Simulation summary

Calculations on ZrN (Fm-3m) (under a constant hydrostatic tension of 2 GPa, in tension along [111], other stresses relaxed, stress and strain counted from the hydrostatic state) with r2SCAN meta-GGA yield a d(Zr–N) of the most stretched bond at tensile strain ε = 0% of 2.299 Å, a d(Zr–N) of the most stretched bond at tensile strain ε = 1% of 2.302 Å, a d(Zr–N) of the most stretched bond at tensile strain ε = 2.5% of 2.308 Å, a d(Zr–N) of the most stretched bond at tensile strain ε = 5% of 2.318 Å, a d(Zr–N) of the most stretched bond at tensile strain ε = 7.5% of 2.330 Å and a d(Zr–N) of the most stretched bond at tensile strain ε = 10% of 2.344 Å.